1. Fe$_9$Nb$_2$Zr in P3m1: DFT (r2SCAN) volume per atom 13.7 Å3/atom